First-principles data

DFT-PBEsol gives oxygen diffusion along the Σ9 (221)[1-10] symmetric tilt grain boundary in bcc Mo (remark: the same calculation in r2SCAN missed its lab check) an energy penalty for substitutional occupancy by O relative to its most stable state there of 0.44 eV and a relative stability of the O interstitial (energy above the lowest-energy O state there) of 0.00 eV.

RPBE-D3//r2SCAN+rVV10 gives WCl$_{5}$/m-HfO$_{2}$(001) (clean surface) (molecular adsorbate, areal density 0.95 nm⁻²) (remark: not checked against measurements; the surface is metastable, as it has a lower form; at best metastable, as a reacted form is lower in r2SCAN+rVV10) a ΔE$_{ads}$ (negative means binding) of -2.66 eV.

r2SCAN+rVV10 with HSE06 band edges predicts that Pt on Mo's site in 2H-MoSe2 (space group P63/mmc) has a no-phonon line energy for electron trapping by the defect in charge state 0 of 0.70 eV, a lattice relaxation energy for electron capture by the 0 charge state of 0.15 eV, a mean phonon energy ħω for electron capture at q = 0 of 18 meV, a lower bound on the Huang–Rhys factor S for electron capture in charge state 0 of 8.2, a classical nonradiative multiphonon (NMP) barrier for electron capture in charge state 0 of 0.52 eV and a full width at half maximum of the emission band at room temperature for electron capture at charge 0 of 0.21 eV.

r2SCAN+rVV10 predicts that a 4-atom Fe cluster on α-cristobalite SiO2(101) with 4.9 single silanols per nm² (unreacted with the surface) (remark: this method missed its lab check; may include a change of the surface itself; rests on an intact structure that is metastable against reacting with the surface) has an energy difference between heaped or upright and flat-lying structures (former minus latter) of -0.57 eV.

HSE06 on r2SCAN geometries predicts that an O atom (bonded to 3 Ga; 1.96 Å from the defect) at an O vacancy holding one H (charge +1; as H on metal; the missing O was bonded to 3 Ga; nearest metals Ga at 1.7 Å, Ga at 2.1 Å, Ga at 2.3 Å, Ga at 3.3 Å and Ga at 3.3 Å) in amorphous-phase Ga$_{2}$O$_{3}$ (remark: such values missed their lab check; a learned potential made the glass) has an oxygen-17 quadrupolar coupling C_Q of 5.18 MHz.

DFT-PBEsol predicts that the band of the bend of OH bonded to two Al (the 2nd highest in wavenumber of 3 such; one mode per cell) at the reacting site after the step O-H* + O-Hf(OH)3* → (O)2Hf(OH)2* + H2O (earlier: HfCl4 binds at O-H and loses Cl as HCl, then H2O replaces the grafted group's Cl with OH, releasing HCl (three times)) on hydroxyl-terminated α-Al$_{2}$O$_{3}$(0001) (15.3 μ-OH/nm²) (simulation cell of 1.4 nm²) (remark: not checked against measurements; the product may have lower forms) has an I$_{IR}$ per cell (E ⊥ surface) of 1.0 km/mol.

RPBE//rev-vdW-DF2 gives the reaction RhF6* + H* → RhF5* + HF* on Si-terminated MnP-type RhSi(011) (axes b < a < c) precovered with 12.6 H per nm² (A = 1.58 nm²) (remark: it may split as it lands; the layer rearranges into a higher form than its reference, and a lower one may exist; only an estimate, as no saddle converged) a barrier height from the separately adsorbed reactants of 1.41 eV.

r2SCAN+rVV10 on rev-vdW-DF2 geometries predicts that an ordered monolayer of the carboxylic acid C9H18O2 (R-COOH → RCOO* + ½ H2, R = octyl) on clean Rh(111) (remark: not checked against measurements; a small difference, which magnifies errors) has a grafting energy per additional molecule between grafting densities of 4.02 and 4.60 nm⁻² (negative = favourable) of -1.5 eV and a grafting energy per additional molecule between grafting densities of 4.60 and 5.36 nm⁻² (negative = favourable) of -1.3 eV.

RPBE//r2SCAN+rVV10 gives the removal of one surface atom as GaO(g) on O-covered GaAs(110) at a coverage of 26.6 O atoms/nm², starting from the clean surface (cell area 1.35 nm²) (remark: not checked against measurements; a rebuilt layer, which a real surface needn't reach; an upper bound) a lowest removal energy found among the sites, with any ligands supplied by the surface of 4.21 eV.

ωB97M-V//ωB97X-D3(BJ) gives gaseous Co(CO)(NO)(py) (name: carbonyl(nitrosyl)(pyridine)cobalt) (remark: spin-contaminated) a Co 3d character of the orbital vacated on vertical ionization of 90 %, a Co 4s character of the orbital vacated on vertical ionization of 8 % and a root-mean-square orbital radius r$_{rms}$ of the electron removed by vertical ionization of 0.9 angstrom.

rev-vdW-DF2//r2SCAN+rVV10 predicts that the ligand transfer F* + BBr3 → Br* + BFBr2, which hands Br to a top Hf atom (originally bonded to 6 F) on amorphous form of HfF$_{4}$ (cell area 1.39 nm²) (remark: not checked against measurements; one site of one small amorphous model) has a pre-reaction adsorption energy, negative for a bound state of -0.45 eV, a ΔE$_{rxn}$ (separated reactants → separated products) of -0.44 eV, a ΔE from separated reactants to adsorbed products, prior to desorption of -0.51 eV and an E$_{des}$ of the gaseous product of 0.07 eV.

HSE06//r2SCAN+rVV10 predicts that a single tungsten adatom on the silicon (100)-(2×1) surface with one hydrogen atom bonded to every dimer atom (remark: the same calculation in r2SCAN+rVV10 missed its lab check on barriers; the adatom is metastable, as it's lower once it enters or rearranges the surface; it may sink or react before it hops; it lies within the top layers, so is no ordinary adatom; it has partly or wholly broken a bond of the surface; assumes that the spin changes freely along the path) has a surface migration energy by the hopping mechanism, easiest direction of 1.182 eV.

DFT-r2SCAN predicts that Cr impurity at the (21-31) twin boundary of hcp Ru (one solute per 0.93 nm² of boundary area) (remark: not checked against measurements; the host has moments that may be an artifact) has a ΔE$_{seg}$,FS from substitutional bulk Ru, minimum-energy site on either fracture surface, negative if bound of -0.75 eV.

DFT-r2SCAN predicts that a Zn atom (bonded to 5 O; to 3 O without the defect; 3.83 Å from the defect) at an O vacancy (charge 0; the missing O was bonded to 2 In and 1 Ga; nearest metals Ga at 1.5 Å, In at 1.7 Å, In at 2.2 Å, Ga at 3.3 Å and Ga at 3.5 Å) in amorphous In-Ga-Zn-O (In:Ga:Zn = 1:1:2) (remark: such values missed their lab check; a learned potential made the glass) has a C_Q (e²qQ/h) of ⁶⁷Zn of 25.9 MHz and an EFG asymmetry parameter η of 0.78.

RPBE ΔSCF on r2SCAN+rVV10 geometries gives a C atom (bonded to 2 H and 2 C; one of 2 alike) of intact adsorbed (benzene)(1,3-cyclohexadiene)ruthenium on clean Co(0001) (areal coverage of 1.19 per square nanometer) (remark: not checked against measurements; partly dissociated, with a bond stretched by over 18%; the hole is probably overscreened in this small cell; a charge-transfer final state, so the main line may lie higher) a core-level C 1s binding-energy shift (relative to C bonded to 2 H and 2 C in gaseous Ru(C6H6)(chd), after adding the adsorbate-free surface's work function) of -0.10 eV.

DFT-PBEsol gives a 6-atom Zn cluster on bare RuAl(110) (lowest form found, unreacted with the surface) (remark: the same calculation in r2SCAN+rVV10 missed its lab check; a larger cell may hold a lower, longer shape) a −E$_{form}$ per atom of the adsorbed cluster, relative to isolated adatoms (positive = stable) of 0.14 eV, a dissociation energy for loss of one atom as an isolated adatom of 0.25 eV, an E$_{f}$/atom, referenced to the bulk metal of -0.50 eV, an energy released per atom on forming the adsorbed cluster from free gas-phase atoms (positive if exothermic) of 2.08 eV, an energy to split into supported clusters of 4 and 2 atoms of 0.34 eV and an energy to split into supported clusters of 3 and 3 atoms of -0.12 eV.

r2SCAN+rVV10//rev-vdW-DF2 predicts that the step MoBr$_{4}$* + Si* → MoBr$_{3}$* + SiBr* on Si-terminated Mo$_{3}$Si(110) at a pre-existing Si coverage of 17.7 per nm² (A = 1.35 nm²) (remark: the same calculation in rev-vdW-DF2 missed its lab check on clean surfaces' barriers; the surface itself rearranges; the barrier may be too high, as the path starts above the reactants' lowest state; the search may have missed a lower arrangement of the layer; a lower path, on which other bonds change too, may exist; the barrier may be too low, as DFT didn't follow the whole path; DFT didn't follow the whole path) has a barrier height from the separately adsorbed reactants of 1.03 eV.

RPBE//rev-vdW-DF2 predicts that atomic H adsorbed on Ir(111) precovered with 2.5 Me-amd per nm² (1.61 nm² cell, Me-amd: N,N'-dimethylacetamidinate) (remark: the same calculation in rev-vdW-DF2 missed its lab check on clean surfaces; the clean surface's cell may differ in width) has a change in adsorption energy relative to the clean surface (positive = weaker binding) of 0.09 eV.

rev-vdW-DF2 gives the reaction CpH* → (Cp)* + H* on Al-terminated D023-ZrAl3(110) a d$_{TS}$(C-H), breaking bond of 1.43 angstrom, an abs(ν$_{imag}$) at the TS, rigid slab of 1045 1/cm, a q$_{Bader}$(ads) at the TS of -1.30 e and a zero-point energy correction to the forward activation energy of -0.18 eV.

DFT-HSE06 gives the Be$_\text{Al}$–Be$_\text{Al}$ pair in wurtzite AlN (space group P6$_{3}$mc) (charge -1, spin 1/2, about Cs symmetry, nucleus: N with 1 Be at 1.71 Å and 3 Al at 1.88 Å, 3.22 Å from the atom with the most spin) a ¹⁴N Fermi contact hyperfine constant of 1.83 MHz, a dipolar hyperfine coupling T of ¹⁴N (A∥ = A$_{iso}$ + 2T) of 1.08 MHz, a C$_{Q}$(¹⁴N) of -0.30 MHz, an EFG asymmetry parameter η of 0.53, a spin-up minus spin-down electron count in the atom's Voronoi cell of 0.018 electrons and a l = 0 projected spin population in the atom's PAW sphere of 0.001 electrons.

r2SCAN on HSE06 geometries predicts that the N$_\text{O}$–Ta$_\text{Zr}$ pair in monoclinic ZrO$_{2}$ (space group P2$_{1}$/c) (charge -1, spin 1/2, on the O site with 4 Zr at a mean 2.21 Å, about C1 symmetry, nucleus: Zr with 6 O at 2.08 to 2.29 Å and 1 N at 2.12 Å, 3.93 Å from the atom with the most spin) (remark: hardly checked against measurements for such a metal; the isotropic part lacks core polarization; in a test radical the isotropic part was over 25% off the all-electron value) has a ⁹¹Zr anisotropic hyperfine coupling constant b (A∥ = a + 2b) of -1.09 MHz.

ωB97M-V//ωB97X-D3(BJ) gives the reactant complex of the gas-phase protolysis AlF3 + PH3 → Al(PH2)F2 + HF (singlet) (remark: not checked against measurements) a ΔH_298 with respect to the isolated reactants of -79.0 kJ/mol.

LAK on r2SCAN geometries gives an O atom (bonded to 3 In; 3.66 Å from the defect) at an O vacancy (charge 0; the missing O was bonded to 3 In; nearest metals In at 1.9 Å, In at 2.0 Å, In at 2.3 Å, In at 2.5 Å and In at 3.4 Å) in amorphous In2O3 (remark: such values missed their lab check; a learned potential made the glass; it may ionize in a larger cell; includes a lasting rearrangement of the glass) an oxygen-17 quadrupolar coupling C_Q of 2.39 MHz.

DFT (LDA) predicts that FE o-phase HfO$_{2}$ (Pca2_1) containing substitutional La (12.5% of cations, filling adjacent bc cation planes in turn) and compensating O vacancies (3.12% of O sites) (variable-cell relaxation to zero stress, Hf$_{28}$La$_{4}$O$_{62}$ supercell) has a mean strain-clamped static permittivity, electronic plus ionic of 24.4, a static dielectric tensor component ε$_{11}$ at fixed strain, with 1 along the long axis a of 20.6, an ε$_{22}$^S (static) of 25.6 and a static dielectric constant parallel to the polarization axis c at constant strain of 26.9.

RPBE predicts that a single Cr adatom at a B step (with a triangular microfacet) of Ag(111) has an adsorption energy difference between the foot of the step and the terrace (step minus terrace, negative if the step is favored) of -0.484 eV.

harmonic transition-state theory on RPBE//rev-vdW-DF2 gives iodine transfer to the surface (SiH$_{2}$I$_{2}$* → SiH$_{2}$I* + I*) on Si-terminated NbSi$_{2}$(10-12) with an initial Si adatom density of 13.7 nm⁻² (A = 1.53 nm²) (remark: the surface itself rearranges; the layer has a lower arrangement that the search missed) a log10 of the reverse reaction rate per site in s⁻¹ at unit coverages and 300 °C of -1.7.

DFT-PBEsol gives the band of the skeletal bend at N bonded to two C and Ga (mixed with the Ga-N stretch of N bonded to two C and Ga; skeletal bend at Ga bonded to four N; one mode per cell) at the reacting site after the step SiMe3(NMe2) → SiMe3* + NMe2* on bare GaN(10-10) surface (simulation cell of 1.0 nm²) (remark: not checked against measurements; the product may have lower forms; rough, from few k-points) an in-plane infrared intensity I$_{x}$ + I$_{y}$ per cell of 14 km/mol.

transition-state theory on r2SCAN+rVV10 gives the reaction B(CH3)3(g) → B(CH3)2* + CH3* (dissociative adsorption; B(CH3)2 goes to the Ge rest atom and CH3 to the Ge adatom) at an adatom and the nearest rest atom (bare Ge and bare Ge) on clean Ge(111)-2×2 with adatoms (1.66 nm² cell) (remark: this method missed its lab check on barriers) a log10[k(300 °C)/s⁻¹], starting from the adsorbed state of 4.0, a log10[k(400 °C)/s⁻¹], starting from the adsorbed state of 5.3 and a log10[k(500 °C)/s⁻¹], starting from the adsorbed state of 6.3.

LAK on r2SCAN geometries gives an O atom (bonded to 2 In and 2 Zn; 3.76 Å from the defect) at interstitial H (charge -1; as a hydroxyl; nearest metals Zn at 2.3 Å, Zn at 2.3 Å, Zn at 2.6 Å, In at 2.6 Å and In at 2.6 Å) in amorphous In-Zn-O with In:Zn = 1:5 (remark: such values missed their lab check; a learned potential made the glass; metals trap two of the electrons, and in HSE06 such forms are almost never as stable as charge +1) an oxygen-17 quadrupolar coupling C_Q of 1.45 MHz.

DFT-HSE06 predicts that the C$_\text{N}$–Mg$_\text{B}$ pair in c-BN (charge -1, spin 1/2, about C3v symmetry, nucleus: C with 3 B at 1.54 Å and 1 Mg at 1.88 Å, part of the defect and with the most spin) has a ¹³C hyperfine A-tensor eigenvalue closest to zero of 4.95 MHz, an intermediate-magnitude principal value of the ¹³C hyperfine tensor of 4.95 MHz, an A(¹³C) principal value (largest in magnitude) of 218 MHz and a core contribution to A$_{iso}$(¹³C) of -81.1 MHz.

LAK on r2SCAN geometries gives a Ga atom (bonded to 4 O at 1.82 to 1.91 Å) (the 3rd highest in coupling of 3 such) in amorphous In-Ga-O with In:Ga = 1:1 (quenched, defect-free, sample ID 6) (remark: such values missed their lab check; a learned potential made the glass) a ⁷¹Ga NMR quadrupolar coupling parameter C_Q of -11.9 MHz.

binary-encounter-Bethe (BEB) theory on Hartree-Fock orbitals with an ωB97M-V threshold predicts that gaseous Mg(CF3)2 (name: bis(trifluoromethyl)magnesium) (remark: this method missed its lab check; its ionization threshold is unsure) has a peak value of the total electron ionisation cross-section Q$_{ion}$ of 10.6 Å².